Simulation summary

## a-InGaZnO4 (low density, 5.53 g/cc), O atom (bonded to 3 In and 1 Zn; to 4 In without the defect; 3.00 Å from the defect) at an O vacancy (charge +2; the missing O was bonded to 2 In and 2 Zn; nearest metals In at 2.0 Å, Zn at 2.5 Å, In at 2.6 Å, Zn at 3.1 Å and Zn at 3.3 Å)
LAK on r²SCAN geometries results
remark: such values missed their lab check; a learned potential made the glass; includes a lasting rearrangement of the glass
C_Q(¹⁷O): 3.41 MHz

## amorphous indium gallium zinc oxide with an atomic ratio of In:Ga:Zn = 2:1:1, O atom (bonded to 3 In and 1 Zn at 1.93 to 2.34 Å), defect-free, melt-quenched sample 2
LAK on r²SCAN geometries results
remark: such values missed their lab check; a learned potential made the glass
C_Q(¹⁷O): -1.83 MHz

## amorphous In-Ga-Zn oxide (In:Ga:Zn = 1:3:2), O atom (bonded to 1 In and 2 Zn; 2.52 Å from the defect) at interstitial H (charge -1; as H on metal; nearest metals Ga at 1.5 Å, Zn at 2.5 Å, In at 2.5 Å, Ga at 3.0 Å and Zn at 3.4 Å)
HSE06 on r²SCAN geometries results
remark: such values missed their lab check; a learned potential made the glass; usually not the lowest form at this charge
C_Q(¹⁷O): 5.44 MHz

## amorphous oxide of In and Ga in the atomic ratio 1:2, O atom (neighbours In at 2.08 Å (which has 6 O), In at 2.17 Å (6 O), In at 2.17 Å (5 O), In at 2.63 Å (5 O); 2.7 Å from the defect) at interstitial H (charge -1; as H on metal; nearest metals In at 1.8 Å, In at 2.0 Å, Ga at 2.8 Å, In at 3.0 Å and In at 3.6 Å)
r2SCAN meta-GGA results
remark: such values missed their lab check; a learned potential made the glass; usually not the lowest form at this charge; includes a lasting rearrangement of the glass
C_Q(¹⁷O): -2.61 MHz
quadrupolar asymmetry: 0.65

## amorphous oxide of Ga and Zn in the atomic ratio 1:2, O atom (neighbours Zn at 1.86 Å (which has 3 O), Ga at 1.87 Å (4 O), Ga at 1.97 Å (4 O); 2.21 Å from the defect) at an O vacancy (charge +2; the missing O was bonded to 1 Ga and 3 Zn; nearest metals Ga at 2.1 Å, Zn at 2.2 Å, Zn at 2.4 Å, Zn at 3.1 Å and Zn at 3.1 Å)
LAK on r²SCAN geometries results
remark: such values missed their lab check; a learned potential made the glass; the sign means little, as η is near 1
C_Q(¹⁷O): 4.80 MHz
quadrupolar asymmetry: 0.99

## amorphous-phase In2O3, O atom (bonded to 3 In; 3.24 Å from the defect) at an O vacancy (charge 0; the missing O was bonded to 4 In; nearest metals In at 1.8 Å, In at 2.2 Å, In at 2.9 Å, In at 3.0 Å and In at 3.1 Å)
LAK on r²SCAN geometries results
remark: such values missed their lab check; a learned potential made the glass; it may ionize in a larger cell; includes a lasting rearrangement of the glass
C_Q(¹⁷O): 4.75 MHz

## amorphous oxide of In and Ga in the atomic ratio 1:1, O atom (bonded to 3 In and 1 Ga; 3.13 Å from the defect) at interstitial H (charge -1; as H on metal; nearest metals In at 1.8 Å, Ga at 2.1 Å, In at 2.3 Å, Ga at 3.3 Å and In at 3.4 Å)
LAK on r²SCAN geometries results
remark: such values missed their lab check; a learned potential made the glass; usually not the lowest form at this charge
C_Q(¹⁷O): -2.51 MHz

## amorphous indium gallium zinc oxide with an atomic ratio of In:Ga:Zn = 4:2:3, O atom (bonded to 3 In and 1 Zn; 3.01 Å from the defect) at an O vacancy (charge 0; the missing O was bonded to 2 In and 1 Ga; nearest metals Ga at 1.4 Å, In at 1.8 Å, In at 2.3 Å, Zn at 2.7 Å and Zn at 3.4 Å)
HSE06 on r²SCAN geometries results
remark: such values missed their lab check; a learned potential made the glass
C_Q(¹⁷O): -2.29 MHz